## tetragonal BaRuNiAs2 in I-4m2, #119, neutral vacant ruthenium site, 25 atoms per supercell, pure elements as reference
PBEsol results
E_f: 0.5 eV

## hexagonal magnesium sulphide in P6_3mc, #186, neutral vacant magnesium site (site 1 of 4), 48-atom supercell, Mg-rich conditions
MACE-MPA-0+D3(BJ) (machine-learned potential) results
E_f: 6.0 eV

## monoclinic silicon disulfide in P2_1/c, #14
PBE+D3(BJ) results
unit-cell parameter a: 6.163 Å
b: 7.710 Å
unit cell dimension c: 5.825 Å
theoretical density: 2.281 g cm⁻³
mean nearest-neighbor separation: 2.138 Å
conventional-cell β: 104.0 degrees
experiment: SiS2 (orthorhombic, Ibam): density = 2.02 g/cm³

## rhombohedral ordered AlP0.5As0.5(11-20) in R3m, #160, 15.8-Å-thick slab
vdW-DF-cx results
remark: doubtful: it includes the strain energy of another functional's geometry
surface energy per unit area: 1.0 J m⁻²

## trigonal ordered Ge0.875Si0.125 in P3m1, #156, silicon-site gallium (site 2 of 2), 1-in-6 replacement
PBEsol results
unit-cell parameter a: 3.986 Å
unit cell dimension c: 26.27 Å
average bond length at the dopant site (4 nearest neighbors): 2.449 Å
volume change per atom: 0.303 %

## monoclinic W3S4Se2 in Cm, #8, 2D form, 2-layer stack
r²SCAN+D3(BJ) results
cleavage energy Ecl: 0.5 J m⁻²

## trigonal CaPb3I8 in P-3m1, #164
PBE+D3(BJ) results
shear modulus (VRH average): 7.07 GPa
aggregate Young's modulus Y (VRH): 18.12 GPa
elastic stiffness coefficient c11: 28.18 GPa
elastic stiffness coefficient c12: 8.66 GPa
elastic stiffness coefficient c13: 8.72 GPa
elastic stiffness coefficient c33: 17.95 GPa

## tetragonal aluminum thiophosphate(100) in I-4, #82, 5.5-Å-thick slab
LDA results
calculated smallest valence-to-conduction band gap at the same k-point: 2.744 eV

## hexagonal AgMg3(0001) in P6_3/mmc, #194, 7.3-Å-thick slab
PBEsol results
work function φ: 4.0 eV

## β-zirconium monosilicide(010) in Cmcm, #63, 5.0-Å-thick slab
PBEsol results
electronic density of states near the Fermi level (within about 0.2 eV): 0.513 states/eV per atom

## trigonal Cd3S2Te in P3m1, #156, neutral vacant cadmium site (next to 1 S and 3 Te), -3% biaxial strain in the (0001) plane of the ordered structure, 24-atom supercell
PBEsol0 results
calculated largest energy gap near the Fermi level: 0.596 eV
calculated energy of the lowest unoccupied state relative to the highest occupied state: 0.000 eV

## monoclinic NbWS2Se2 in Pm, #6
r²SCAN+rVV10 results
atomic volume: 20 Å³/atom